Calculated properties

| Crystal | Functional | Remark | Interatomic distance R(Ru-H) of the newly created bond in the first product [angstrom] | Mayer bond order of the new Ru-H bond in the first product | Hirshfeld charge q(Ru) in the first product [e] |
|---|---|---|---|---|---|
| the gas-phase ligand exchange RuCl4 + SiH2Cl2 → RuHCl3 + SiHCl3 | ωB97X-D3(BJ) | a ground state's spin is unsure | 1.52 | 0.95 | 0.44 |